Simulation summary

| Compound | Symmetry | System | Theory | Remark | Substitution energy [eV] |
|---|---|---|---|---|---|
| Ag3Al4 | I4/mmm | Cd substituting for Al (next to 4 Ag and 8 Al), 1 in 20 | GGA-PBEsol | - | 0.35 |
| GaAl6P7 | Cm | Cd substituting for Al (site 3 of 6), 1 in 18 | r²SCAN | doubtful | 2.25 |
| InSb | - | P_Sb, on 1 of 16 sublattice sites | GGA-PBE | doubtful | 0.01 |
| TaSi₂ | P3₂12 | Ge_Si, on 1 of 18 sublattice sites | GGA-PBE | doubtful: it includes the strain energy of another functional's geometry | 0.59 |
| Na2Be2O3 | P21/c | Ag substituting for Na, 1 in 8 | MACE-MPA-0 (machine-learned potential) | - | 2.90 |
| HgZnS₂ | R3m | Sb_Zn, on 1 of 7 sublattice sites | LDA | doubtful: it includes the strain energy of another functional's geometry | 2.79 |
| SnGe₂SeTe₂ | P3m1 | As_Se, on 1 of 4 sublattice sites | MACE-MPA-0 (machine-learned potential) | doubtful: it includes the strain energy of another functional's geometry | 0.75 |
| TaNb₅N₆ | Cm | Bi_Nb (site 1 of 5), on 1 of 15 sublattice sites | SevenNet-0 (machine-learned potential) | - | 5.55 |